Simulation summary

HSE06 predicts that the (130) surface of SnS (space group Cmc21) (ending in S over Sn, from the bulk band edges) has an IP of 5.48 eV. In the lab, SnS (Pnma) shows an ionisation energy of 4.71 eV (single crystal, 300 K, XPS).